Simulation summary

With PBEsol, we obtain for the band of the O-H stretch of weakly hydrogen-bonded OH bonded to Si (one mode per cell) at the reacting site after the step O-H* + Ru(EtCp)(dmpd) → O-Ru(dmpd)* + EtCpH (dmpd = 2,4-dimethylpentadienyl) on Q³ α-cristobalite SiO2(101) surface (4.9 SiOH nm⁻²) (slab model with a cell area of 1.6 nm²) (remark: not checked against measurements; the product may have lower forms) a surface-normal component of the infrared intensity per cell of 260 km/mol.